First-principles data

According to PET-OMAD-S+D3(BJ) (machine-learned potential), MgZnBr4 (space group C2/m) has a ΔE_f of -1.4 eV per atom. At the PET-OMAD-S (machine-learned potential) level, the (001) surface plane of ε-FeSi-type nickel monosilicide (t_film = 6.8 Å) shows a surface energy per unit area of 1.0 J/m^2. According to rVV10, Sn_{As} in tetragonal aluminum arsenide (AlAs) (space group I-4m2) (+1.5% biaxial strain in the (001) plane, 1/27 doping) (remark: doubtful: the moment doesn't fit the electron count, so bands are partly filled on this k-mesh) has a net μ_spin per cell of 0.749 μ_B and a maximum atom-resolved spin moment of 0.197 μ_B. At the PBE0@PBE level, the (11-20) surface plane of trigonal BiAgAsI (space group P3m1) (t_film = 8.5 Å) shows an E_vac − E_CBM of 4.2 eV. According to GGA-PBE, a (001) thin film of niobium monocarbide (NbC) (ca. 11 Å thick, outermost niobium exchanged for molybdenum) has an E_vac − E_F of 4.3 eV. According to LDA, tetragonal NiCo4Hf5 (space group P4/mmm) (remark: doubtful) has a maximum atom-resolved spin moment of 0.000 μ_B. At the HSE06@PBE level, the (11-20) surface plane of ferroelectric lithium niobate (space group R3c) (t_film = 5.2 Å) shows a calculated E_g^dir of 5.311 eV. Experiment gives bulk LiNbO3 (R3c) a smallest direct gap of 3.8 eV (single crystal, optical absorption). At the GGA-PBE level, Si_{i}^0 in trigonal TaSi4C5 (space group P3m1) (40-atom simulation cell) shows a maximum host-atom displacement of 0.303 Å. At the PBE+D3(BJ) level, Mo_{i}^0 in 2H-molybdenum disulphide (24-atom simulation cell) (remark: doubtful) shows a net μ_spin per cell of 0.215 μ_B and a maximum atom-resolved spin moment of 0.076 μ_B. According to HSE06, the (11-20) surface plane of trigonal ordered Cd0.5Zn0.5Te (space group P3m1) (t_film = 4.4 Å) has an E_vac − E_CBM of 2.8 eV. According to PBEsol+D3, the (110) surface plane of rock-salt magnesium selenide (space group Fm-3m) (t_film = 3.9 Å) has an ionization energy of 5.2 eV. At the GGA-PBE level, the (100) surface plane of tetragonal Sn4PbSe5 (space group I4/mmm) (t_film = 6.5 Å) shows a surface energy per unit area of 0.4 J/m^2. At the EAM (force field) level, triclinic Al12Mo2WTi (space group P-1) shows a modulus of rigidity (Hill average) of 24.61 GPa, an aggregate Young's modulus Y (VRH) of 65.36 GPa and a highest Γ-point phonon frequency of the simulation cell of 284.9 1/cm. At the PET-MAD-S 1.6 (machine-learned potential) level, Pd2Sb2TeSe (space group P21) shows a modulus of rigidity (Hill average) of 29.61 GPa, an aggregate Young's modulus Y (VRH) of 78.56 GPa, a highest Γ-point phonon frequency of the simulation cell of 185.1 1/cm, a mixing energy relative to PdSbSe and PdSbTe in the P213 structure of 11.47 meV atom⁻¹, a Poisson's ratio (Voigt–Reuss–Hill average) of 0.327 and a polycrystalline longitudinal sound velocity of 3.797 km s⁻¹. At the GGA-PBEsol level, the (10-10) surface plane of ε-tantalum nitride (space group P-62m) (t_film = 12.0 Å) shows a surface energy per unit area of 3.0 J/m^2. According to LDA, the (11-20) surface plane of trigonal ordered In0.5Ga0.5Sb (space group P3m1) (t_film = 4.5 Å) has an ionization energy of 5.2 eV.